DFT results

[MVS] KLiNaTe₄V [I4̄]: electron effective mass = 0.92 electron masses
[HSEsol] Cd₂Rb₂SnTe₄ [C2/m]: electron effective mass = 0.33 electron masses
[DFT (r2SCAN)] GeSSnTe [R3m]: electron effective mass = 0.23 electron masses
[hybrid DFT (HSE06)] CdMg₆S₈Zn [P4/mmm]: electron effective mass = 0.21 electron masses